Computed values

DFT-r2SCAN predicts that Sr23O22(O2)2 (space group P4/mmm) has an E_f of -2.8 eV per atom.
HSE06+D3 predicts that Li2CdSnS4 (space group Pmn21) has an E_f of -1.0 eV per atom.
r2SCAN+rVV10 gives GeSi13C14 (space group P3) an E_f of -0.3 eV per atom.
r2SCAN+rVV10 gives ordered Rb0.5Na0.5CaI3 (space group P-31m) an E_f of -1.7 eV per atom.